When ThCr2Si2-type RbCo₂Se₂ (#139) is calculated with r2SCAN, the energy of formation is -0.61 eV per atom.
When RbSc5Te2Se6 (Cm) is calculated with LDA (remark: doubtful: it includes the strain energy of another functional's geometry), the energy of formation is -1.65 eV per atom.